compound	space group	case	method	remark	result
Co2Fe4Ni3	C2/m, no. 12	-	PET-OMat-S (machine-learned potential)	-	bulk elastic modulus 126 GPa
NbMo3Se6Te2	P3m1	-	r2SCAN+D3(BJ)	-	volume per atom 22 Å³ per atom
B6Y	Pm-3m, no. 221	+3% uniaxial strain along [111]	mBEEF	-	volume per atom 10 Å³ per atom
BiN2PSr6	Fm-3m, no. 225	-	PET-OMAD-S+D3(BJ) (machine-learned potential)	-	v_L (polycrystal) 4.687 km s⁻¹; polycrystalline shear wave velocity 3.026 km s⁻¹; Debye temperature from elastic constants 337.1 K
MgTi3Co4	R-3m	-	SevenNet-0 (machine-learned potential)	-	bulk elastic modulus 120 GPa
Ni4W	I4/m, no. 87	+3% biaxial strain in the (110) plane, other dimensions held	GGA-PBEsol	-	theoretical energy gap 0.0 eV
C13P2	R-3m, no. 166	-	PET-MAD-S 1.6 (machine-learned potential)	-	Voigt–Reuss–Hill shear modulus 284.7 GPa; Hill Young's modulus E_H 674.4 GPa; elastic modulus C11 768.5 GPa; elastic modulus C12 203.0 GPa; elastic modulus C13 43.94 GPa; elastic modulus C33 1095 GPa
corundum-type Mg4Ta2O9	P-3c1	P-3c1 order with 50% unlike pairs	GGA-PBEsol	-	enthalpy of formation -2.9 eV atom⁻¹
Pt2SSeSnTe4	Cm, no. 8	+1.5% shear strain between [001] and [010]	SG4	-	theoretical energy gap 0.0 eV
CrInPt2	P4/mmm, no. 123	-1.2% biaxial strain in the (001) plane	GGA-PBEsol	-	magnetic moment per atom 0.0 μB/atom
HfNb2Ru6Ta3	P4mm, no. 99	-	r²SCAN	-	theoretical energy gap 0.0 eV
Ag3Cu4	I4/mmm, no. 139	-3% biaxial strain in the (001) plane	PET-OMat-S (machine-learned potential)	-	volume per atom 14 Å³ per atom
Fe4Pt3	R3, no. 146	-	PBEsol+DMFT	-	theoretical energy gap 0.0 eV
PdPt7	Fm-3m, no. 225	at 6 GPa	optB86b-vdW	-	volume per atom 15 Å³ per atom
AlPd7	P-1, no. 2	-	PET-MAD-S 1.6 (machine-learned potential)	-	enthalpy of formation -0.3 eV atom⁻¹
Bi2CdO4	C2/m, no. 12	-	PBEsol+D3(BJ)	doubtful: it includes the strain energy of another functional's geometry	enthalpy of formation -1.2 eV atom⁻¹